DFT results

Ta2PdSb3 [P-4m2, no. 115], keeping the Hf2PdSb3 lattice by DFT-PBEsol => C33 182.3 GPa, C44 45.65 GPa, polycrystalline Poisson's ratio ν (Hill average) 0.292, polycrystalline longitudinal sound velocity 3.919 km s⁻¹, shear sound speed (polycrystalline) 2.123 km s⁻¹, Debye temperature from elastic constants 253.7 K
AgAlO2 [R-3m], on the lattice of AgGaO2 by r2SCAN+D3(BJ) => theoretical smallest valence-to-conduction band gap at the same k-point 3.268 eV
U4Ir4TlIn [P4/m], +1.5% biaxial strain in the (001) plane by DFT-PBEsol => a-axis lattice constant 7.766 Å, c lattice constant 3.367 Å, crystallographic density Dx 16.68 g/cm^3, average nearest-neighbor distance ⟨dNN⟩ 2.820 Å, distance from indium to the closest atom in its first coordination shell 2.999 Å, longest In bond length in the first coordination shell 3.367 Å
BaSrZr2O6 [R3m] by DFT-r2SCAN => E_f -3.62 eV atom⁻¹
p-chloranil (C6Cl4O2), +0.75% equibiaxial strain in (001) by HSE06+D3 => theoretical smallest valence-to-conduction band gap at the same k-point 2.639 eV
MgW5Se8 [F-43m, no. 216] by DFT-PBEsol => theoretical electronic band gap 0.00 eV
BeCdSnO4 [I-4] by DFT-PBEsol => average volume per atom 13.4 Å³ per atom
PtTiGeSi [P4mm, no. 99] by PET-OMat-S (machine-learned potential) => E_f -0.46 eV atom⁻¹